LDA run on Sc2O3 (space group R-3c) (remark: doubtful: it includes the strain energy of another functional's geometry) finished: ΔE relative to Pbca = -12.94 meV/atom
r²SCAN run on LaTaO4 (space group Cmc2_1) (remark: doubtful: it includes the strain energy of another functional's geometry) finished: ΔE relative to Pbca = -11.23 meV/atom